Simulation summary

Q: What does r2SCAN+rVV10 give for one He atom in amorphous-phase Sc2O3 (at one cell's bottleneck, in a ring of 5 Sc and 5 O atoms, centred 1.62 Å from the nearest atom of the undisturbed glass, closest contact He to O 2.03 Å) (remark: a learned potential made the glass; bonds of the glass change)?
A: The distance covered in the barrier-crossing hop is 2.9 Å, the maximum net displacement of a glass atom in the jump over the barrier is 0.2 Å, the hopping barrier for that one jump from its shallower minimum, using coarser settings is 0.81 eV and the hopping barrier for that one jump from its deeper minimum, using coarser settings is 1.17 eV.

Task: estimate the r2SCAN+rVV10 result for one triplet O2 molecule in amorphous MgSiO3 (at one cell's bottleneck, in a ring of 4 Mg, 2 Si and 6 O atoms, centred 1.98 Å from the nearest atom of the undisturbed glass, closest contact O to Mg 2.11 Å) (remark: a learned potential made the glass; bonds of the glass change; the search can miss sites where the gas takes an electron or reacts; counted from a lower form of the glass; the gas is partly an ion, which semilocal DFT favours).
Answer: distance covered in the barrier-crossing hop 2.7 Å, maximum net displacement of a glass atom in the jump over the barrier 1.1 Å, hopping barrier for that one jump from its shallower minimum, using coarser settings 0.11 eV and hopping barrier for that one jump from its deeper minimum, using coarser settings 1.12 eV

Task: estimate the r2SCAN+rVV10 result for one N2 molecule in amorphous-phase GeSe (at one cell's bottleneck, in a ring of 8 Ge and 7 Se atoms, centred 2.31 Å from the nearest atom of the undisturbed glass, closest contact N to Ge 2.74 Å) (remark: a learned potential made the glass; bonds of the glass change; a lower path may be missing).
Answer: distance covered in the barrier-crossing hop 4.3 Å, maximum net displacement of a glass atom in the jump over the barrier 0.8 Å, hopping barrier for that one jump from its shallower minimum, using coarser settings 0.54 eV and hopping barrier for that one jump from its deeper minimum, using coarser settings 1.12 eV